According to DFT (PBEsol), ordered Ga0.75Al0.25As [#8] (+4.5% strain applied along the [001] axis) has a conduction-band effective mass of 0.04 m0.